Computed values

With DFT (r2SCAN), we obtain for VNi<sub>2</sub>Ge in P2<sub>1</sub>/m, no. 11 an elastic constant (C44) of 105 GPa, an elastic constant (C55) of 34.2 GPa, an elastic constant (C66) of 98.9 GPa, an elastic constant (C15) of -10.0 GPa, an elastic constant (C25) of 13.7 GPa and an elastic constant (C35) of 9.4 GPa. Calculations on K<sub>2</sub>CeN<sub>6</sub>O<sub>18</sub> in P2<sub>1</sub>/c, no. 14 with DFT (r2SCAN) yield an elastic constant (C11) of 29.9 GPa, an elastic constant (C12) of 18.8 GPa, an elastic constant (C13) of 13.5 GPa, an elastic constant (C22) of 36.3 GPa, an elastic constant (C23) of 15.8 GPa and an elastic constant (C33) of 27.8 GPa. With r2SCAN+rVV10, we obtain for ZrCu<sub>2</sub>Te<sub>3</sub> in C2/m, no. 12 an elastic constant (C11) of 90.8 GPa, an elastic constant (C12) of 27.6 GPa, an elastic constant (C13) of 27.5 GPa, an elastic constant (C22) of 98.3 GPa, an elastic constant (C23) of 31.6 GPa and an elastic constant (C33) of 83.8 GPa. With DFT (r2SCAN), we obtain for double perovskite IrZnLa<sub>2</sub>O<sub>6</sub> an elastic constant (C46) of 2.5 GPa. With DFT (r2SCAN), we obtain for InYb<sub>2</sub>Ge<sub>2</sub> in P4/mbm, no. 127 an elastic constant (C11) of 99.0 GPa, an elastic constant (C12) of 43.9 GPa, an elastic constant (C13) of 42.3 GPa, an elastic constant (C33) of 103 GPa, an elastic constant (C44) of 56.1 GPa and an elastic constant (C66) of 46.5 GPa. With DFT (r2SCAN), we obtain for CoMnYSi<sub>2</sub> in I-4m2, no. 119 an elastic constant (C11) of 217 GPa, an elastic constant (C12) of 69.9 GPa, an elastic constant (C13) of 86.9 GPa, an elastic constant (C33) of 231 GPa, an elastic constant (C44) of 94.9 GPa and an elastic constant (C66) of 61.3 GPa. With r2SCAN+rVV10, we obtain for Sc<sub>4</sub>Y<sub>2</sub>Te<sub>9</sub> in P-3c1, no. 165 an elastic constant (C11) of 76.7 GPa, an elastic constant (C12) of 35.8 GPa, an elastic constant (C13) of 40.7 GPa, an elastic constant (C33) of 83.5 GPa, an elastic constant (C44) of 29.4 GPa and an elastic constant (C14) of -5.4 GPa. Calculations on CaLaRh2As2 in Imm2 with DFT (r2SCAN) yield an elastic constant (C44) of 35.8 GPa, an elastic constant (C55) of 24.6 GPa and an elastic constant (C66) of 32.2 GPa.